Calculated properties

[r2SCAN] MgTi2Nb (space group P4/mmm), V substituting for Ti, 1 in 16: electronic density of states near the Fermi level (within about 0.4 eV) = 1.209 states/eV per atom
[r2SCAN] orthorhombic Sc3CoAg2 (space group Cmmm): electronic density of states near the Fermi level (within about 0.4 eV) = 0.720 states/eV per atom